Simulation summary

At the r2SCAN+rVV10, harmonic level, ZnK2Cs2P2 (R-3m, no. 166) (element: K) shows a r2SCAN+vdW rms vibrational amplitude of K per Cartesian direction at 298 K of 0.194 angstrom.